DFT results

- B4 zinc monoxide, substitutional silver on the zinc site complexed with substitutional nitrogen on the oxygen site, charge +2, spin 1, about Cs symmetry, nucleus: Zn with 4 O at 1.92 to 2.11 Å, 2.89 Å from the atom with the most spin, mean of 2 alike: HSE06 C$_Q$(⁶⁷Zn) 40.7 MHz, η$_{EFG}$ 0.15, ∫(ρ↑ − ρ↓) dV over the atom's Voronoi cell 0.013 electrons, local s-channel spin population (PAW-sphere projection) 0.002 electrons, integrated p spin density inside the atomic PAW sphere 0.006 electrons, d-projected spin magnetization within the atom's PAW sphere 0.006 electrons
- indium gallium zinc oxide (P2/m), substitutional lithium on the zinc site complexed with a fluorine interstitial, Ga and Zn ordered in rows, charge -1, spin 1/2, about C1 symmetry, nucleus: Zn with 5 O at 1.97 to 2.12 Å, 2.12 Å from the atom with the most spin: HSE06 C$_Q$(⁶⁷Zn) 11.3 MHz, η$_{EFG}$ 0.60, ∫(ρ↑ − ρ↓) dV over the atom's Voronoi cell -0.001 electrons, local s-channel spin population (PAW-sphere projection) -0.005 electrons, integrated p spin density inside the atomic PAW sphere -0.005 electrons, d-projected spin magnetization within the atom's PAW sphere 0.009 electrons